Calculated properties

r2SCAN meta-GGA predicts that the (001) face of orthorhombic Ti₂Ge₃Si [C222₁, orthorhombic] has an E_surf of 1.74 J/m². r2SCAN meta-GGA predicts that the (001) face of monoclinic Li₂Cu₄S₃ [C2/m, monoclinic] has an E_surf of 0.37 J/m². r²SCAN+rVV10 predicts that the (011) face of orthorhombic Rb₂CuTaS₄ [Fddd, orthorhombic] has an E_surf of 0.24 J/m². r²SCAN+rVV10 gives the (103) face of tetragonal EuZn₂Sn₂ [P4/nmm, tetragonal] an E_surf of 0.84 J/m². r²SCAN+rVV10 predicts that the (101) surface of PbGe3 [P-4m2] has an E_surf of 0.69 J/m². r²SCAN+rVV10 predicts that the (0001) face of T2-MgAl₂C₂ has an E_surf of 1.53 J/m². r²SCAN+rVV10 gives the (201) face of orthorhombic Sr₂La₂O₅ [Cmce, orthorhombic] an E_surf of 1.21 J/m². r2SCAN meta-GGA gives the (001) face of monoclinic Mg₁₆Hf₇ZrO₃₂ [C2/m, monoclinic] an E_surf of 0.83 J/m².